Calculated properties

| formula | symmetry | theory | calculated smallest valence-to-conduction band separation at the same k-point [eV] | calculated E_g^SOC [eV] | calculated minimum direct band gap with spin-orbit coupling [eV] |
|---|---|---|---|---|---|
| PbZrCl6 | C2/m | HSE06 hybrid DFT | 4.09 | 3.77 | 3.77 |
| TlPaSe3 (thallium protactinium selenide) | R-3, rhombohedral | HSE06 hybrid DFT | 1.46 | 1.21 | 1.24 |